1. tetragonal N2TiZn (No. 122): LDA conduction-band effective mass 0.73 m0
2. monoclinic Na3O6ScY2 (No. 12): r2SCAN (remark: doubtful) conduction-band effective mass 1.04 m0